Simulation summary

| Crystal | Symmetry | Case | Theory | Remark | Result |
|---|---|---|---|---|---|
| ordered HgS0.5Se0.5 (11-20) surface | P3m1 | t_film = 4.3 Å | DFT (PBEsol) | - | mean distance to the closest neighbouring atom 2.477 Å; distance between the top and bottom atomic planes of the slab 2.727 Å; smallest interatomic separation 2.438 Å |
| Ga2PAs | Pmc21 | (110) surface, 10.3 Å film | PW91 | - | EA 3.88 eV |
| chalcopyrite MgSnAs2 (110) surface | I-42d | t_film = 10.8 Å | r2SCAN meta-GGA | - | computed band gap 1.07 eV |
| ordered Cd0.5Hg0.5S | R3m | substitutional selenium on the sulfur site (next to 3 Cd and 1 Hg), sublattice concentration 1/14 | DFT-LDA | - | computed energy gap between occupied and unoccupied states 0.000 eV |
| half-Heusler lithium zinc nitride (110) surface | - | t_film = 7.0 Å | RPBE+D3 | doubtful: it includes the strain energy of another functional's geometry | surface energy 1.39 J m⁻² |
| CaBe2CS (11-20) surface | P3m1 | t_film = 6.9 Å | WC | - | EA 1.36 eV |
| PdTeSe (010) surface | P21/c | t_film = 12.8 Å | DFT (PBE) | - | workfunction 4.81 eV |
| ordered Sn0.5Ge1.5SiN4 | Pm | neutral nitrogen vacancy defect (site 3 of 8), supercell size: 42 atoms, reference: pure elements | DFT-LDA | doubtful: it includes the strain energy of another functional's geometry | ΔEf 4.67 eV |
| Au5CuSn6 | P-3m1 | (10-10) surface, 3.7 Å film | DFT (PBEsol) | - | mean distance to the closest neighbouring atom 2.686 Å; distance between the top and bottom atomic planes of the slab 2.109 Å; smallest interatomic separation 2.602 Å |
| ordered Hf0.25Zr0.5Ti0.25O2 | Cmm2 | - | DFT (PBEsol) | - | length of lattice vector a 6.750 Å; length of lattice vector b 6.756 Å; c-axis length 6.326 Å; calculated density 6.180 g/cm3; mean distance to the closest neighbouring atom 2.017 Å; mean interatomic distance between titanium and its 6 nearest neighbouring atoms 1.981 Å |
| CoNi2Al3 (100) surface | Cmmm | t_film = 4.0 Å | MEAM (force field) | - | surface energy 1.45 J m⁻² |
| Na3AgLi4S4 | P-43m | - | DFT (PBE) | - | directionally averaged hole effective mass (harmonic mean) 0.816 m0; Hill shear modulus 13.53 GPa; VRH Young's modulus 36.26 GPa; ω_max(Γ) of the simulation cell 341.9 1/cm; ΔH_mix relative to NaLiS (F-43m) and AgLiS (F-43m) 3.159 meV per atom; Poisson's ratio (Hill) 0.340 |